Calculations on InGaSe2Te (Cm) with rev-vdW-DF2 yield a mean distance from the In site to its 6 nearest neighbours of 2.844 Å.
Calculations on indium metal (R-3m, no. 166) with PBEsol (remark: doubtful) yield a mean distance from the In site to its 6 nearest neighbours of 3.260 Å.